Simulation summary

Within r2SCAN+rVV10 with HSE06 band edges, a film of cubic PtAl (110) on cubic Ca3PN (110) (remark: this method failed a lab check: a barrier's change between two metals on one substrate) is found to have a φBn of 1.06 eV and a φBp of 0.56 eV.
Zr0.6Al0.4O1.1N0.47 deposited on GaN was studied in r2SCAN with hybrid band edges (remark: a learned potential made the glass; this method failed a lab check: barrier for electrons), where its conduction band offset (CBO, barrier for electrons) equals 0.789 eV.
Within DFT-r2SCAN, interfacial antimony impurity on silicon lattice sites, NiSi(212) on Si(001) (impurity sheet density 1.69×10¹⁴ cm⁻²) (remark: a lone dopant may differ; an idealized interface; this method failed its lab check) is found to have a Schottky barrier height for electrons of 0.40 eV and a p-type Schottky barrier height of 0.38 eV.
a TiAl/F-terminated diamond (111) Schottky contact was studied in r2SCAN with HSE06 band edges (remark: this method failed its lab check), where its φBn equals 0.74 eV and its φBp equals 4.56 eV.
a V3Pt/BAs (110) Schottky contact was studied in r2SCAN with HSE06 band edges (remark: this method failed its lab check), where its φBn equals 1.38 eV and its φBp equals 0.38 eV.
a TiNi2Ga/BAs (110) Schottky contact was studied in r2SCAN with HSE06 band edges (remark: this method failed its lab check), where its φBn equals 1.59 eV and its φBp equals 0.17 eV.
Within r2SCAN+rVV10 with HSE06 band edges, a film of cubic Nb (110) on monoclinic Y2GeO5 (20-1) (remark: this method failed a lab check: a barrier's change between two metals on one substrate) is found to have a φBn of 1.58 eV and a φBp of 4.28 eV.
a TiAl2/AlN (0001) Schottky contact was studied in r2SCAN with HSE06 band edges (remark: this method failed its lab check), where its φBn equals 2.74 eV and its φBp equals 2.87 eV.